First-principles data

(111)-oriented Si slab with one Si-H bond per top atom, to which 3.5 HCl per nm² is then added, recoil ejection of SiH3 from the surface, kick along the outward normal to the group SiH3 as a whole, which has 1 Si-Si bond to the surface and whose Si lies 0.89 Å below the highest atom, 1.15 nm² cell at 0 K by r2SCAN molecular dynamics (remark: this method missed its lab check on differences between elements' cohesive energies; the threshold for a recoil of one of its atoms alone could be quite different) → threshold recoil energy 3.88 eV, ratio of the threshold recoil energy to the frozen-atom removal energy 1.28
amorphous indium gallium zinc oxide with an atomic ratio of In:Ga:Zn = 1:4:1, Ga atom (bonded to 5 O; 3.81 Å from the defect) at interstitial H (charge -1; as a hydroxyl; nearest metals Ga at 2.3 Å, Zn at 2.6 Å, Ga at 2.6 Å, In at 2.8 Å and Zn at 2.9 Å) by DFT (r2SCAN) (remark: such values missed their lab check; a learned potential made the glass; metals trap two of the electrons, and in HSE06 such forms are almost never as stable as charge +1; includes a lasting rearrangement of the glass) → quadrupole coupling C_Q of ⁷¹Ga -10.3 MHz, field-gradient asymmetry η 0.06
bare monoclinic HfO2(001), surface Hf atom (bonded to 6 O; 0.9 Å below the adsorbate-free surface's top heavy atom) beside intact adsorbed Ru(EtCp)2, coverage 0.95 per nm² by r2SCAN+rVV10 (remark: the surface is metastable, as it has a lower form; partly dissociated, with a bond stretched by over 18%; a bond of the surface opens) → shortest bond length Hf-O 2.07 Å, longest bond length Hf-O 2.27 Å
a-SiOCN (11 at.% H, Si40O40N18C10H14 supercell), reaction Si-N + H2S → Si-SH + H-N of one molecule with one Si-N bond, at one 1.81 Å bond picked as typical, with the attacked Si bonded to 2 O and 2 N, and the leaving N to 3 Si at angles of 106° and 127° to the bond by rev-vdW-DF2 on r2SCAN+rVV10 geometries (remark: not checked against measurements; the glass is a bond-switching model) → energy of the molecule beside the bond before it reacts (relative to the free gas and the empty glass) -0.35 eV
amorphous GaZnO_x (Ga/Zn = 1/1), O atom (bonded to 2 Ga and 2 Zn; 3.98 Å from the defect) at an O vacancy with one H 2.8 Å away (charge -1; as H on metal; the missing O was bonded to 2 Ga and 1 Zn; the metals nearest to the vacant site are Ga at 1.5 Å, Zn at 1.9 Å, Ga at 2.1 Å, Zn at 3.3 Å and Ga at 3.4 Å) by DFT (r2SCAN) (remark: not checked against measurements; a learned potential made the glass; metals trap two of the electrons; without the cell's charged background, about 0.2 eV higher per unit of positive charge; with the core hole its sign may differ) → initial-state O 1s binding-energy shift (relative to its element's mean in the defect-free film) -0.44 eV, initial-state O 1s binding-energy shift (relative to the same atom without the defect) -0.01 eV
a-HfO2-coated a-In2O3, O atom (bonded to 2 In at 2.06 to 2.32 Å and 1 Hf at 2.21 Å; 2.3 Å from the defect's centre; 1.2 Å into the amorphous In2O3 from the interface) at an O vacancy with 2 N in place of 2 O beside it (charge +2; 0.6 Å into the amorphous In2O3 from the interface) in a stack by HSE06 ΔSCF (remark: atoms' shifts narrowly missed their lab check; one small model of the interface; includes a wider rearrangement of the stack) → core-level O 1s binding-energy shift (relative to the same atom without the defect) -0.08 eV
amorphous indium gallium zinc oxide with an atomic ratio of In:Ga:Zn = 1:1:4, Ga atom (bonded to 4 O; 2.44 Å from the defect) at interstitial H (charge +1; as a hydroxyl; nearest metals Zn at 2.3 Å, Ga at 2.4 Å, Zn at 2.5 Å, Ga at 2.6 Å and Zn at 3.1 Å) by HSE06 on r2SCAN geometries (remark: such values missed their lab check; a learned potential made the glass; includes a lasting rearrangement of the glass) → quadrupole coupling C_Q of ⁷¹Ga -14.3 MHz
S solute at the (11-22)[1-100] symmetrical tilt grain boundary in hcp Ru, most stable site, one solute atom per 0.95 nm² by DFT (r2SCAN) → shortest S-Ru distance from the solute 2.33 Å, Bader charge of the S solute -0.57 e, Voronoi volume of the S solute 13.8 Å³
TaN (space group P-6m2), Rh on Ta's site, rich limits set by the pure elements or spontaneous vacancies, ignoring other compounds by RPBE on r2SCAN geometries (remark: not checked against measurements) → solution energy (Ta-rich, Rh from bulk Rh) 3.35 eV, solution energy (N-rich, Rh from bulk Rh) 1.46 eV
amorphous indium gallium zinc oxide with an atomic ratio of In:Ga:Zn = 3:1:2, O atom (bonded to 1 In, 1 Ga and 2 Zn; to 1 In and 3 Zn without the defect; 2.79 Å from the defect) at interstitial H (charge +1; as a hydroxyl; nearest metals Ga at 2.3 Å, In at 2.7 Å, In at 2.7 Å, In at 2.9 Å and In at 2.9 Å) by LAK on r2SCAN geometries (remark: such values missed their lab check; a learned potential made the glass; includes a lasting rearrangement of the glass; the sign means little, as η is near 1) → quadrupole coupling C_Q of ¹⁷O -2.90 MHz
tetragonal GeO2, complex formed by a N substitutional on O and a N substitutional on O (NO–NO), charge -1, spin 1/2, about C1 symmetry, nucleus: Ge with 5 O at 1.87 to 1.93 Å and 1 N at 1.90 Å, 1.9 Å from the atom with the most spin by r2SCAN on HSE06 geometries → quadrupole coupling eQVzz/h of ⁷³Ge 33.0 MHz, net spin on the atom (in its Voronoi cell) -0.007 electrons
gas-phase DEA channel V(NCO)4 + e⁻ → V(NCO)3⁻ + NCO by B2GP-PLYP-D3(BJ)//ωB97X-D3(BJ) (remark: not checked against measurements) → thermochemical threshold energy at 0 K 0.54 eV
AlSc (space group Pm-3m, #221), Cu substitutional on Sc (CuSc) by DFT (r2SCAN) (remark: not checked against measurements; may not be converged with the cell's size) → solution energy (against bulk Cu and bulk Sc) 0.86 eV
aqueous Si-Ge scission with F⁻ as the etching species (SiH2(GeH3)-GeH3 cluster for SiGe), 1 further explicit water, etchant at 1 mol/L, associative path by DLPNO-CCSD(T)/CBS//B3LYP-D4 plus ωB97M-V/SMD solvation (remark: this method missed its lab check; with so few waters the barrier may be far off; ωB97M-V's barriers for Ge and SiGe are far above those from measured etch rates) → Gibbs energy barrier at 25 °C (largest rise from the reactants or any minimum reached first) 47.8 kJ/mol, log10 of the Eyring rate per bond in s⁻¹ (25 °C, 1 mol/L of etchant) 4.4
GaN, complex formed by a Zn substitutional on Ga and a F substitutional on N (ZnGa–FN), charge +1, atom: F with 3 Ga at 2.12 to 2.18 Å and 1 Zn at 2.43 Å, part of the defect by PBEsol ΔSCF on r2SCAN geometries (remark: such values missed their lab check, which had only other elements) → core-level F 1s binding-energy shift (relative to F on N's site at charge +2) -0.47 eV
surface reaction Mo((CH3)3CN)2Cl2(a) → Mo(CH3C(CH2)(CH3)N)((CH3)3CN)Cl2(a) + H(a) on Mo(110) with a preadsorbed O density of 11.4 nm⁻², 1.75 nm² cell by harmonic transition-state theory on optB88-vdW//rev-vdW-DF2 (remark: the same calculation in rev-vdW-DF2 missed its lab check on clean surfaces' barriers; the layer has a lower arrangement that the search missed; the barrier may be too high, as the path starts above the reactants' lowest state; the layer rearranges into a higher form than its reference, and a lower one may exist; may be too fast, as any rise to the separated fragments isn't counted) → log10 of the reaction probability per collision from the gas (300 °C, if the layer doesn't block it) -4.9
zinc blende AlN co-doped with 2.08% Li and 4.17% Ti on the cation sites, stress-free, one quasi-random Al45Ti2LiN48 cell by DFT (r2SCAN) (remark: not checked against measurements) → lattice constant a 4.384 Å
gas-phase reaction Ru(acac)2(CO) + cyclo[NHSiH2NHSiH2] → RuH(cyclo[NSiH2NHSiH2])(acac)2(CO), second reactant: a molecular model of a silazane ring of two Si; surface modeled: silicon nitride; acac: acetylacetonate by transition-state theory with Eckart tunneling on r2SCAN-D4//ωB97X-D3(BJ) (remark: not checked against measurements; the pair has a much lower bound form, so the molecule may stay on the site instead; a structure keeps a stray imaginary mode) → log10 of the rate constant in cm³ molecule⁻¹ s⁻¹ (100 °C, high-pressure limit) -37.6, log10 of the rate constant in cm³ molecule⁻¹ s⁻¹ (200 °C, high-pressure limit) -32.9, log10 of the rate constant in cm³ molecule⁻¹ s⁻¹ (300 °C, high-pressure limit) -29.9, log10 of the rate constant in cm³ molecule⁻¹ s⁻¹ (400 °C, high-pressure limit) -27.7
homogeneous gas reaction ReCl5 + SiF2 → Re(SiClF2)Cl4 (bond insertion) by PW6B95-D3(BJ)//ωB97X-D3(BJ) (remark: the same calculation in ωB97M-V missed its lab check on transition metals' reaction enthalpies; strong spin-orbit coupling is left out) → reaction enthalpy at 298 K -196.9 kJ/mol
InAlP2 (space group P-4m2), W on In's site by hybrid DFT (HSE06) → lowest stable charge -1 e
amorphous Ga-Zn oxide (Ga:Zn = 1:5), Zn atom (bonded to 4 O; to 5 O without the defect; 2.03 Å from the defect) at an O vacancy holding one H (charge +1; as H on metal; the missing O was bonded to 4 Zn; nearest metals Zn at 1.9 Å, Zn at 2.0 Å, Zn at 2.0 Å, Zn at 2.4 Å and Zn at 3.1 Å) by DFT (r2SCAN) (remark: not checked against measurements; a learned potential made the glass; without the cell's charged background, about 0.2 eV higher per unit of positive charge; with the core hole its sign may differ) → initial-state Zn 1s binding-energy shift (relative to its element's mean in the defect-free film) 0.19 eV, initial-state Zn 1s binding-energy shift (relative to the same atom without the defect) 0.38 eV
hydroxylated monoclinic ZrO2(001) surface bearing 7.5 bridging OH/nm², after 1.9 OH/nm² were substituted by F, 1.07 nm² cell by r2SCAN+rVV10 (remark: from a provisional projection) → mean ICOHP of the intact back bonds to O before the modification (surface Zr bonded to 1 F of the added atoms) -4.35 eV, mean ICOHP of the intact back bonds to O after the modification (surface Zr bonded to 1 F of the added atoms) -4.41 eV
hydroxylated α-Al2O3(0001), with 15.3 bridging OH per nm², reaction O-H* + Mg(EtCp)2 → O-Mg(EtCp)* + EtCpH (first ligand exchange), 1.37 nm² cell by RPBE//r2SCAN+rVV10 (remark: r2SCAN+rVV10 missed its lab check on barriers) → activation barrier (largest rise from a minimum to a saddle) 1.17 eV, transition-state energy (relative to the separated reactants) 1.56 eV, reverse barrier (largest rise from a minimum to a saddle) 1.59 eV, overall barrier (largest rise from any state to a later one, desorption included) 1.56 eV
Ir (space group Fm-3m, #225), random substitution of iridium by vanadium, 2.9 per 100 lattice sites by DFT-PBEsol → shortest distance from V to the nearest V 2.80 Å, shortest distance from V to the nearest Ir 2.62 Å, shortest distance from Ir to the nearest Ir 2.63 Å